Simulation summary

When monoclinic Mg$_4$MnS$_5$ in C2/m, No. 12 is calculated with DFT-r2SCAN, the volume per atom is 17.6 Å³/atom. When hexagonal Ca$_4$Al$_5$ in P6$_3$/mmc, No. 194 is calculated with DFT-r2SCAN, the volume per atom is 25.2 Å³/atom.